amorphous 56Al₂O₃·26K₂O·18Y₂O₃ / DFT-r2SCAN (remark: a learned potential made the glass) / static dielectric constant: 9.103
amorphous Si56Ca44 oxynitride with 37% N / r2SCAN+rVV10 (remark: a learned potential made the glass) / material density: 2.914 g/cc / elastic modulus (E): 96.944 GPa / average cation coordination: 4.964 / average bond length: 2.097 Å / formation energy: -2.462 eV per atom
amorphous 88.9ZrO₂·11.1La₂O₃ / r2SCAN+rVV10 (remark: a learned potential made the glass) / mean Born effective charge (BEC) on lanthanum atoms: 4.32 e / mean Born effective charge (BEC) on oxygen atoms: -2.60 e / mean Born effective charge (BEC) on zirconium atoms: 5.10 e
a-Si₇₄H₂₆ (at.%, ρ = 2.096 g/cm³) / r2SCAN+rVV10 (remark: a learned potential made the glass; this method failed its lab check; its conductivities tend to be low) / thermal conductivity (Allen-Feldman, 300 K): 0.556 W m-1 K-1 / thermal diffusivity at 300 K: 0.326 mm²/s
amorphous 22.8PbO-5.8Bi₂O₃-13Al₂O₃-58.5SiO₂ (mol%) / r2SCAN+rVV10 (remark: a learned potential made the glass; this method failed its lab check; its conductivities tend to be low) / Allen–Feldman κ at 600 K: 0.728 W m-1 K-1
a-Ge₃₂As₂₀Te₂₀Se₂₈ / r2SCAN+rVV10 (remark: a learned potential made the glass) / electronic dielectric constant: 12.3 / static dielectric constant: 18.5
amorphous 48.1Ta₂O₅·51.9ZnO / r2SCAN with HSE06's shift (remark: a learned potential made the glass) / calculated optical gap E_opt from Tauc extrapolation: 4.724 eV / refractive index at 633 nm: 2.059
amorphous 75.7SiO₂·18.3Al₂O₃·5.9CaO / DFT-r2SCAN (remark: a learned potential made the glass) / static dielectric constant: 4.789